First-principles data

crystal & case & method & remark & core-level Ru 3d5/2 binding energy (from the Fermi level, calibrated to one measured line) [eV] & core-level Ru 3d5/2 binding-energy shift (relative to the substrate's own line) [eV] \\
\hline
Ru(0001) slab with an ordered (2×2) overlayer of O adatoms in threefold hcp positions (¼ monolayer) & surface Ru atom (bonded to O and 9 Ru, and to In of the adsorbate; 1.2 Å below the adsorbate-free surface's top heavy atom; one of 3 alike) beside reacted InMe3 (split into CH3In (on Ru) and 2 × CH3 (on Ru)), areal coverage of 0.99 per square nanometer & RPBE ΔSCF on r2SCAN+rVV10 geometries & its lab check passed, but had no case like this; other products may be lower & 279.89 & -0.11 \\